{"formula": "orthorhombic MoFeP (001)", "sg": "Pnma", "case": "13.3 Å film", "xc": "DFT-PBE", "remark": "doubtful: it includes the strain energy of another functional's geometry", "surface energy σ [J/m2]": 2.74}
{"formula": "orthorhombic PdNiZn₂", "sg": "Pmmm", "xc": "DFT-PBE", "density of electronic states g(E) within roughly 0.2 eV on either side of the Fermi level [states/eV per atom]": 0.284, "mean magnitude of the group velocity on the Fermi surface [10⁵ m/s]": 7.873, "polycrystalline shear modulus in the Voigt-Reuss-Hill approximation [GPa]": 58.05, "Young's modulus (Voigt–Reuss–Hill average) [GPa]": 153.5, "ν (Hill average)": 0.322, "polycrystalline longitudinal sound velocity [km/s]": 4.890}
{"formula": "fluorite-type PtAl2", "sg": "Fm-3m", "case": "neutral Al vacancy, 24-atom cell", "xc": "DFT-PBEsol", "mean outward displacement of first-shell atoms from the defect site [angstrom]": 0.061, "maximum change in position of a host atom [angstrom]": 0.061}
{"formula": "marcasite ruthenium diphosphide", "case": "cobalt on the ruthenium site, 25% Co", "xc": "DFT (LDA)", "remark": "doubtful: the moment doesn't fit the electron count, so bands are partly filled on this k-mesh", "calculated HOMO-LUMO energy gap ΔE_HL [eV]": 0.000}
{"formula": "LiSr2CoN2", "sg": "P42/mnm", "xc": "AM05+U", "calculated widest DOS gap near the Fermi level E_F [eV]": 0.538, "calculated HOMO-LUMO energy gap ΔE_HL [eV]": 0.538}
{"formula": "orthorhombic HfZr₃CN₃", "sg": "Pmmm", "xc": "DFT-PBEsol", "density of electronic states g(E) within roughly 0.4 eV on either side of the Fermi level [states/eV per atom]": 0.294}
{"formula": "L10 PdAu (110)", "case": "10.0 Å film", "xc": "DFT (LDA)", "remark": "doubtful", "density of electronic states g(E) within roughly 0.2 eV on either side of the Fermi level [states/eV per atom]": 0.829}
{"formula": "rhombohedral Li₃NbTeS₃", "sg": "R3m", "xc": "DFT-PBE", "bulk modulus K [GPa]": 10}
{"formula": "trigonal Sn₂SeS₃", "sg": "P3̄m1", "case": "2D sheet, 3 layers", "xc": "PBE0@PBE", "calculated bandgap energy [eV]": 2.59}
{"formula": "cubic gallium(III) arsenide (110)", "case": "4.1 Å film", "xc": "DFT-PBE", "EA [eV]": 3.73, "observed": "electron affinity 4.07 eV (single crystal, (110) face, photoelectric threshold minus gap)"}
{"formula": "Hg4Se3Te", "sg": "P3m1", "case": "Bi substituting for Hg (site 1 of 4), 1 in 16", "xc": "DFT-r2SCAN", "calculated HOMO-LUMO energy gap ΔE_HL [eV]": 0.000}
{"formula": "2H-aluminium phosphide (101̄0)", "case": "13.4 Å film", "xc": "DFT-PBEsol", "remark": "doubtful: it includes the strain energy of another functional's geometry", "surface energy σ [J/m2]": 0.88}